Simulation summary

| compound | symmetry | system | method | relative energy taking the Cm atomic ordering with 67% unlike-species pairs as zero [meV/atom] |
|---|---|---|---|---|
| MgAg2SiTeSe3 | Cm | Cm chemical order, 50% hetero-pairs | DFT (PBEsol) | 73.73 |